zincblende GaAs, platinum substitutional on gallium (PtGa), charge -2, spin 1/2, about Cs symmetry, nucleus: As with 4 Ga at 2.45 to 2.48 Å, 6.26 Å from the atom with the most spin, mean of 2 alike; hybrid DFT (HSE06) (remark: the isotropic part lacks core polarization; in a test radical the isotropic part was over 25% off the all-electron value); principal ⁷⁵As hyperfine value (smallest in size) 41.1 MHz; principal ⁷⁵As hyperfine value (middle in size) 42.0 MHz; principal ⁷⁵As hyperfine value (largest in size) 64.8 MHz